First-principles data

DFT-PBE run on wurtzite AlAs in #186 finished: density = 3.593 g/cm³, mean distance to the nearest neighbour = 2.480 Å, lattice constant a = 4.045 Å, lattice constant c = 6.648 Å, mean distance from the As site to its 4 nearest neighbours = 2.482 Å [experiment: AlAs (zincblende, F-43m): density 3.74 g/cm³ (300 K)]
DFT-PBEsol run on Pb2TiSnO6 in Pmm2, -1.5% biaxial strain in the (001) plane finished: lattice constant a = 3.938 Å, lattice constant b = 7.816 Å, lattice constant c = 4.253 Å, density = 8.587 g/cm³, mean distance to the nearest neighbour = 2.039 Å, shortest distance from Ti to its first shell of neighbours = 1.768 Å
DFT (r2SCAN) run on ScPb₂NbO₆ in #25 finished: lattice constant a = 4.018 Å, lattice constant b = 8.089 Å, lattice constant c = 4.284 Å, density = 7.731 g/cm³, mean distance to the nearest neighbour = 2.040 Å
PET-OMat-S (machine-learned potential) run on ZrSiC₂ in #156, P3m1 ordered phase, 12% dissimilar pairs finished: energy relative to the P63mc order = -110.5 meV/atom
DFT-PBEsol run on MgSiTa₂O₈ in #3 finished: lowest optical phonon at the zone centre (negative if imaginary) = 114.0 cm⁻¹
r2SCAN+D3(BJ)-ATM run on K₂S₃ in #36, +3% equibiaxial strain in (001), other strain components zero finished: calculated smallest direct gap = 1.656 eV
DFT (r2SCAN) run on WCrO₄ in #113, (110) biaxial strain, ε = +1.5% finished: largest spin moment on one atom = 2.278 μB
DFT (LDA) run on InAlO₃ in #155 (remark: doubtful) finished: hole mass (harmonic mean over directions) = 1.767 m_e
DFT-PBEsol run on wurtz-stannite Li₂CdSnS₄, +3.6% equibiaxial strain in (001), other strain components zero finished: mean distance to the nearest neighbour = 2.450 Å, shortest distance from Li to its first shell of neighbours = 2.467 Å, longest distance from Li to its first shell of neighbours = 2.554 Å
DFT (r2SCAN) run on VHf₂NbC₄ in #47, (001) biaxial strain, ε = -1% finished: lattice constant a = 3.150 Å, lattice constant b = 4.434 Å, lattice constant c = 6.387 Å, density = 10.22 g/cm³, mean distance to the nearest neighbour = 2.214 Å, shortest distance from V to its first shell of neighbours = 2.210 Å
DFT-PBEsol run on LiHfZr₂ in #25, under 6 GPa finished: volume = 19.4 Å³ per atom
DFT (LDA) run on InAlNSb in #160, +2% equibiaxial strain in (0001), other strain components zero finished: calculated band gap = 0.00 eV
SevenNet-0 (machine-learned potential) run on Pb2HfZrO6 in R3m, at 3 GPa finished: volume = 14.6 Å³ per atom
PBE+D3(BJ) run on 1T-NbTe₂ in #164 finished: density of states at the Fermi level = 0.663 states/eV per atom, mean Fermi velocity = 4.606 10⁵ m/s
DFT (r2SCAN) run on Ga₄Al₃Sb₇ in #160 finished: mean electron effective mass = 0.05 electron masses
DFT (LDA) run on ZrCo₂ in #227, cell parameters taken from TiCo₂ finished: calculated band gap = 0.00 eV
SCAN run on Zr2CAl MAX phase in P63/mmc finished: density of states within about 0.2 eV of the Fermi level = 0.307 states/eV per atom
rev-vdW-DF2 run on Sn₆S₅Se in #38, (001) biaxial strain, ε = -1% finished: lattice constant a = 12.28 Å, lattice constant b = 4.073 Å, lattice constant c = 11.63 Å, density = 5.434 g/cm³, mean distance to the nearest neighbour = 2.638 Å, shortest distance from Sn to its first shell of neighbours = 2.613 Å
PET-MAD-S 1.6+D3(BJ) (machine-learned potential) run on PbSnSb₂ in #160 finished: volume = 40.3 Å³ per atom
SevenNet-0+D3(BJ) (machine-learned potential) run on In2GaAlSb4 in R3m finished: formation energy = -0.05 eV per atom
PBEsol+D3 run on wurtzite MgSe finished: hole mass (harmonic mean over directions) = 0.501 m_e
DFT (r2SCAN) run on InAlSb₂ in #160 finished: volume = 32.3 Å³ per atom
MACE-MPA-0 (machine-learned potential) run on antiperovskite Fe₃NiN, under 3 GPa finished: volume = 10.4 Å³ per atom
DFT-PBEsol run on VNi3Si4 in Pm finished: mean distance from the V site to its 6 nearest neighbours = 2.433 Å
DFT-PBE run on PtNiGeSi in #31, +2.4% equibiaxial strain in (100), other strain components zero finished: energy relative to the unstrained cell = 15.84 meV/atom, mean in-plane stress, positive in tension = 6.921 GPa
SevenNet-0 (machine-learned potential) run on Rb₂Ba₃Sr₃ in #160 finished: shear modulus (Hill average) = 5.46 GPa, Young's modulus (Hill average) = 14.77 GPa, elastic constant C11 = 30.63 GPa, elastic constant C12 = 13.55 GPa, elastic constant C13 = 8.40 GPa, elastic constant C33 = 29.98 GPa
DFT-PBEsol run on Pb₂TiVO₆ in #123 finished: net magnetic moment = 0.08 μB per atom
DFT-PBE run on rocksalt LaP in #225 (remark: doubtful) finished: density of states within about 0.2 eV of the Fermi level = 0.104 states/eV per atom
DFT (r2SCAN) run on Mg₂Zn₃O₅ in #160 finished: calculated band gap = 1.78 eV [experiment: Zn0.6Mg0.4O (alloy, wurtzite, P63mc): optical gap 4.35 eV (film, 298 K, approximate, excitonic absorption edge, barrier layers, optical transmittance)]
PBE+U run on Ag₂VO₃F in #15 finished: largest spin moment on one atom = 0.000 μB
DFT-PBE run on NbMoO₅ in #38, -2.25% equibiaxial strain in (001), other strain components zero (remark: doubtful) finished: net magnetic moment = 0.04 μB per atom
PET-OMat-S (machine-learned potential) run on Hf₂Zr₂NbN₅ in #139, (110) biaxial strain, ε = -1% finished: energy relative to the unstrained cell = 4.372 meV/atom, mean in-plane stress, positive in tension = -6.122 GPa